DFT results

According to LAK on r2SCAN geometries, an In atom (with a share of the trapped electrons; neighbours O at 2.04, 2.19, 2.32 and 2.40 Å; nearest metal In at 2.90 Å; 5.04 Å from the defect) at an O vacancy holding one H (charge -1; as H on metal; the missing O was bonded to 3 In; nearest metals In at 2.0 Å, In at 2.2 Å, In at 2.3 Å, Ga at 3.2 Å and Zn at 3.6 Å) in amorphous InGaZnO4 of low density (4.75 g/cm³) (remark: such values missed their lab check, which had only other elements; a learned potential made the glass; it may ionize in a larger cell; metals trap two of the electrons, and in HSE06 such forms are almost never as stable as charge +1) has a nuclear quadrupole interaction constant C_Q(¹¹⁵In) of -383 MHz and an asymmetry ηQ of the quadrupole coupling tensor of 0.67.